1. rhombohedral Fe₇Pt₆ [R3̄m], (101̄1) facet, 4.1 Å film: PBEsol average nearest-neighbour interatomic distance 2.454 Å, z_max − z_min of the slab's atomic positions 3.294 Å, shortest interatomic distance d_min 2.327 Å
2. monoclinic ZrTaC [C2/m], (110) facet, 6.1 Å film: r2SCAN average nearest-neighbour interatomic distance 2.145 Å, z_max − z_min of the slab's atomic positions 5.226 Å, shortest interatomic distance d_min 2.069 Å
3. ScNi, (110) film, about 9 Å thick, with Cu for the outermost Ni: PBEsol average nearest-neighbour interatomic distance 2.590 Å, vertical distance between the top and bottom atoms 6.900 Å, nearest-neighbour distance from a substitution site to the rest of the slab 2.625 Å
4. tetragonal Ag₃Cu [P4/nmm], (100) facet, 5.7 Å film: r2SCAN average nearest-neighbour interatomic distance 2.674 Å, z_max − z_min of the slab's atomic positions 4.763 Å, shortest interatomic distance d_min 2.448 Å
5. tetragonal La₃AuGa₂ [P4/mmm], (110) facet, 7.9 Å film: r2SCAN average nearest-neighbour interatomic distance 3.168 Å, z_max − z_min of the slab's atomic positions 5.525 Å, shortest interatomic distance d_min 3.058 Å
6. rhombohedral PtAg₃ [R3̄m], (112̄0) facet, 7.0 Å film: r2SCAN average nearest-neighbour interatomic distance 2.752 Å, z_max − z_min of the slab's atomic positions 5.739 Å, shortest interatomic distance d_min 2.564 Å
7. Ag2AuVS4 [I-42m], (100) surface, 8.3 Å film: PBEsol average nearest-neighbour interatomic distance 2.257 Å, z_max − z_min of the slab's atomic positions 8.533 Å, shortest interatomic distance d_min 2.105 Å
8. Co3Cu2Al8 [Cmmm], (110) surface, 13.1 Å film: r2SCAN average nearest-neighbour interatomic distance 2.401 Å, z_max − z_min of the slab's atomic positions 11.44 Å, shortest interatomic distance d_min 2.316 Å
9. orthorhombic Nb₅Fe [Cmmm], (100) facet, 4.5 Å film: PBEsol average nearest-neighbour interatomic distance 2.558 Å, z_max − z_min of the slab's atomic positions 2.709 Å, shortest interatomic distance d_min 2.336 Å
10. monoclinic Zr₃W₃N₄ [C2], (100) facet, 7.8 Å film: r2SCAN average nearest-neighbour interatomic distance 2.081 Å, z_max − z_min of the slab's atomic positions 6.565 Å, shortest interatomic distance d_min 2.007 Å
11. orthorhombic ordered Rb₀.₅Li₀.₅Cl [Cmcm], (100) facet, 8.2 Å film: HSE06 average nearest-neighbour interatomic distance 2.543 Å, z_max − z_min of the slab's atomic positions 6.825 Å, shortest interatomic distance d_min 2.244 Å
12. Y2Ni2Ga [Immm], (010) surface, 10.6 Å film: r2SCAN average nearest-neighbour interatomic distance 2.564 Å, z_max − z_min of the slab's atomic positions 9.825 Å, shortest interatomic distance d_min 2.216 Å
13. Hf2PdCu2 [P4/mbm], (100) surface, 13.6 Å film: r2SCAN average nearest-neighbour interatomic distance 2.561 Å, z_max − z_min of the slab's atomic positions 12.17 Å, shortest interatomic distance d_min 2.423 Å
14. monoclinic MnPtSe₄ [C2/m], sheet, 2 layers: r2SCAN+rVV10 (remark: not the ground state) average nearest-neighbour interatomic distance 2.492 Å, vertical distance between the top and bottom atoms 8.465 Å, mean layer spacing 5.705 Å
15. rocksalt tantalum monocarbide, (001) facet, 11.1 Å film: r2SCAN average nearest-neighbour interatomic distance 2.183 Å, z_max − z_min of the slab's atomic positions 9.081 Å, shortest interatomic distance d_min 2.104 Å
16. cubic ZrCuGa [F4̄3m], (110) facet, 8.4 Å film: r2SCAN average nearest-neighbour interatomic distance 2.513 Å, z_max − z_min of the slab's atomic positions 6.326 Å, shortest interatomic distance d_min 2.467 Å
17. monoclinic ordered Ga₀.₇Al₀.₃ [C2/m], (110) facet, 15.3 Å film: r2SCAN average nearest-neighbour interatomic distance 2.742 Å, z_max − z_min of the slab's atomic positions 14.38 Å, shortest interatomic distance d_min 2.663 Å
18. orthorhombic YNbN₂ [Pnma], (100) facet, 8.4 Å film: r2SCAN average nearest-neighbour interatomic distance 2.053 Å, z_max − z_min of the slab's atomic positions 7.221 Å, shortest interatomic distance d_min 1.809 Å
19. Pd₆Zn₂B, (111) film, about 9 Å thick (on the ordered crystal's own axes), with Ni for the outermost Pd: PBEsol average nearest-neighbour interatomic distance 2.134 Å, vertical distance between the top and bottom atoms 6.423 Å, nearest-neighbour distance from a substitution site to the rest of the slab 1.933 Å
20. Ni3Sn-type La₃Al, (0001) facet, 5.4 Å film: r2SCAN average nearest-neighbour interatomic distance 3.165 Å, z_max − z_min of the slab's atomic positions 2.719 Å, shortest interatomic distance d_min 3.165 Å
21. CmPd₃, (111) film, about 7 Å thick, with Hf for the outermost Cm: PBEsol average nearest-neighbour interatomic distance 2.780 Å, vertical distance between the top and bottom atoms 4.561 Å, nearest-neighbour distance from a substitution site to the rest of the slab 2.720 Å
22. orthorhombic Ce₂Ni₂Sn [Immm], (001) facet, 3.9 Å film: PBEsol average nearest-neighbour interatomic distance 2.665 Å, z_max − z_min of the slab's atomic positions 2.829 Å, shortest interatomic distance d_min 2.460 Å
23. AuSnSb2 [I-42d], (110) surface, 9.0 Å film: r2SCAN average nearest-neighbour interatomic distance 2.707 Å, z_max − z_min of the slab's atomic positions 7.397 Å, shortest interatomic distance d_min 2.633 Å
24. rhombohedral ZnInPS [R3m], (112̄0) facet, 16.0 Å film: HSE06 average nearest-neighbour interatomic distance 2.396 Å, z_max − z_min of the slab's atomic positions 14.92 Å, shortest interatomic distance d_min 2.338 Å